Computed values

Q: What does DFT (r2SCAN) give for an O atom (bonded to 2 In and 1 Ga; 2.97 Å from the defect) at an O vacancy holding one H (charge -1; as H on metal; the missing O was bonded to 1 In, 1 Ga and 1 Zn; nearest metals In at 2.2 Å, In at 2.6 Å, Ga at 3.3 Å, Zn at 3.6 Å and Ga at 3.8 Å) in amorphous 2:1:1 indium-gallium-zinc oxide (remark: such values missed their lab check; a learned potential made the glass; it may ionize in a larger cell; metals trap two of the electrons, and in HSE06 such forms are almost never as stable as charge +1; includes a lasting rearrangement of the glass)?
A: The ¹⁷O quadrupole coupling C_Q (eQV_zz/h) is 5.69 MHz and the asymmetry parameter of the nuclear quadrupole interaction is 0.72.